First-principles data

Calculations on Hg5S4Cl2 (#8) with r2SCAN+rVV10 yield a formation enthalpy of -0.34 eV/atom.